DFT results

amorphous SiO2 with an orthorhombic Hf0.5Zr0.5O2(100) overlayer, Zr atom (bonded to 1 H at 2.00 Å and 6 O at 2.06 to 2.20 Å; bonded to the added H; 1.6 Å into the orthorhombic Hf0.5Zr0.5O2 from the interface) at an O vacancy with added 2 H (charge +2; at the interface) in a stack / r2SCAN ΔSCF on HSE06 geometries (remark: atoms' shifts narrowly missed their lab check; one small model of the interface; the alloy is an ordered stand-in) / core-level Zr 3d binding-energy shift (relative to the same atom without the defect): 0.76 eV